Simulation summary

Q: What does DFT (r2SCAN) give for a neutral missing Hf atom (v_Hf) (site 1 of 3) in Hf3ZrC2N2 [P4mm] (32-atom cell, from the pure elements) (remark: doubtful)?
A: The formation energy is 7.03 eV.

Q: What does WC give for a thin (110)-oriented layer of MgMnRhPt (about 9 Å thick)?
A: The calculated band gap is 0.00 eV.

Task: estimate the hybrid DFT (HSE06) result for Mg3Ir2Ag(110) surface [P4/mmm] (6.7 Å film).
Answer: calculated band gap 0.00 eV

Q: What does GLLB-SC give for Y5ScN6 [C2/m] (remark: doubtful)?
A: The mean electron effective mass is 0.29 m_e.

Task: estimate the DFT (r2SCAN) result for a thin (001)-oriented layer of Pt6Ni2Al (about 8 Å thick (on the ordered crystal's own axes), with Ir for the outermost Pt).
Answer: density of states within about 0.2 eV of the Fermi level 1.117 states/eV per atom, spin polarisation near the Fermi level -44.33 % and largest spin moment on one atom 0.907 μB

Q: What does PBEsol+DMFT give for Ni10Au2In3Co [Pmmm]?
A: The largest lasting moment of a d shell in the paramagnet is 1.692 μB and the largest instantaneous moment of a d shell is 1.930 μB.

Task: estimate the SevenNet-0 (machine-learned potential) result for Ca4MgTeS4 [Immm].
Answer: volume 24.0 Å³/atom

Task: estimate the hybrid DFT (HSE06) result for substitutional Cu on the Ni site (Cu_Ni) (next to 6 Ir, 2 Ni and 4 Zr) in Zr2Ir3Ni3 [Pmmm] (1 in 12).
Answer: substitution energy 0.20 eV

Task: estimate the HSE03 result for a thin (001)-oriented layer of Ba3Au2Ge4 (about 9 Å thick (on the ordered crystal's own axes)).
Answer: calculated band gap 0.00 eV

Q: What does DFT (r2SCAN) give for substitutional Al on the Co site (Al_Co) in MgLa2CoC [P4/mmm] (1 in 6)?
A: The density of states within about 0.4 eV of the Fermi level is 0.652 states/eV per atom.

Q: What does SevenNet-0 (machine-learned potential) give for substitutional Sb on the Si site (Sb_Si) in UOs2Si2 [Fmmm] (1 in 16)?
A: The substitution energy is 1.70 eV.

Task: estimate the DFT (r2SCAN) result for the (010) surface of MgPtPd4 [Cmmm] (5.8 Å film).
Answer: density of states within about 0.2 eV of the Fermi level 1.132 states/eV per atom

Q: What does hybrid DFT (HSE06) give for a thin (100)-oriented layer of YScGa (about 8 Å thick (on the ordered crystal's own axes), with Cd for the outermost Ga)?
A: The density of states within about 0.2 eV of the Fermi level is 0.953 states/eV per atom.

Q: What does DFT (PBEsol) give for HfNbCSn [P-3m1]?
A: The density of states within about 0.2 eV of the Fermi level is 0.350 states/eV per atom, the shear modulus (Hill average) is 94.98 GPa, the Young's modulus (Hill average) is 238.5 GPa, the elastic constant C11 is 270.4 GPa, the elastic constant C12 is 90.40 GPa and the elastic constant C13 is 116.6 GPa.

Task: estimate the HISS result for substitutional Cu on the Al site (Cu_Al) (next to 4 Al and 8 Ni) in Ni5Al3 [Cmmm] (1 in 12).
Answer: density of states within about 0.4 eV of the Fermi level 0.229 states/eV per atom

Q: What does SevenNet-0 (machine-learned potential) give for a neutral N interstitial (N_i) in La3Ni2N3P2 [I4/mmm] (50-atom cell, from the pure elements)?
A: The formation energy is -0.11 eV.

Q: What does HSEsol give for a neutral missing vanadium atom (Va_V) in V2Ru3 [I4/mmm] (25-atom cell)?
A: The density of states within about 0.4 eV of the Fermi level is 0.411 states/eV per atom.

Q: What does hybrid DFT (HSE06) give for Cl substituting for F in Tl2GeF6 [Fm-3m] (1 in 24)?
A: The calculated widest gap near the Fermi level is 5.573 eV and the calculated gap between filled and empty levels is 5.573 eV.

Task: estimate the DFT (PBEsol) result for Ag3Zn2F8 [C2/m].
Answer: elastic Debye temperature 172.1 K

Q: What does LAK give for the (010) surface of Ge2SeTe [Cm] (6.1 Å film) (remark: doubtful: it includes the strain energy of another functional's geometry)?
A: The surface energy is 0.30 J/m2.

Task: estimate the r2SCAN+rVV10 result for substitutional Bi on the W site (Bi_W) in tungsten digermanide [I4/mmm] (1 in 9).
Answer: substitution energy 4.75 eV

Task: estimate the HISS+SOC result for ZrTiZnGa [I-4m2].
Answer: density of states within about 0.2 eV of the Fermi level 0.469 states/eV per atom and mean Fermi velocity 4.103 10⁵ m/s

Task: estimate the DFT (PBEsol) result for substitutional Re on the Mn site (Re_Mn) in ScHfMn4 [F-43m] (1 in 16).
Answer: density of states within about 0.4 eV of the Fermi level 1.154 states/eV per atom, net spin moment of the cell 7.29 μB and largest spin moment on one atom 0.761 μB

Q: What does DFT (LDA) give for a neutral Al interstitial (Al_i) in In5Al2P4Sb3 [Cm] (42-atom cell, from the pure elements) (remark: doubtful: it includes the strain energy of another functional's geometry)?
A: The formation energy is 1.92 eV.

Q: What does DFT (PBEsol) give for a neutral As vacancy in AsP3 [R3] (36-atom cell, P-rich)?
A: The formation energy is 2.10 eV.

Q: What does optPBE-vdW give for SrCu2As2(100) surface [P4/nmm] (10.6 Å film)?
A: The work function is 4.09 eV.

Task: estimate the r2SCAN+rVV10 result for substitutional Bi on the Te site (Bi_Te) in a sheet of ScTeI (1 in 12).
Answer: calculated widest gap near the Fermi level 0.724 eV and calculated gap between filled and empty levels 0.000 eV

Q: What does DFT (PBEsol) give for RaPtBr2Cl4 [C2]?
A: The hole mass (harmonic mean over directions) is 1.639 m_e and the energy of mixing from RaPtCl6 and RaPtBr6 in the R-3m structure is 7.859 meV/atom.

Task: estimate the EV93 result for Ge5Si [C2].
Answer: calculated widest gap near the Fermi level 0.818 eV and calculated gap between filled and empty levels 0.818 eV

Q: What does DFT (LDA) give for a neutral missing Sc atom (v_Sc) (next to 4 In and 8 Sc) in ordered Sc3In0.5Ga0.5 [P4/mmm] (32-atom cell, from the pure elements) (remark: doubtful: it includes the strain energy of another functional's geometry)?
A: The formation energy is 1.80 eV.

Q: What does hybrid DFT (HSE06) give for the (11-20) surface of FrKI2 [R-3m] (13.0 Å film)?
A: The mean distance to the nearest neighbour is 3.603 Å, the distance between the film's outermost nuclei is 10.83 Å and the shortest distance between two atoms is 3.429 Å.

Task: estimate the SevenNet-l3i5 (machine-learned potential) result for ordered ZrSb0.5P0.5(11-20) surface [P6_3/mmc] (7.6 Å film).
Answer: surface energy 1.42 J/m2